First-principles data

atomic F adsorbate on a free-standing single layer of MoS2, areal density of adsorbates: 0.72 nm⁻²; rev-vdW-DF2//r2SCAN+rVV10 (remark: not checked against measurements); binding energy to the surface (negative if bound) -1.72 eV; E(adsorbate/surface) − E(surface) − ½E(F2) -0.54 eV